compound; case; functional; remark; preferred charge state for a Fermi level at the valence band top of amorphous Al2O3 [e]; stable charge state with the Fermi level at the conduction band minimum of a-Al2O3 [e]
an O vacancy near the interface of amorphous Al2O3 on amorphous SiO2; 1.2 Å into the amorphous Al2O3 from interface 2; HSE; "one site in one model; shallow levels aren't counted; a lower structure may be missing"; 2; -2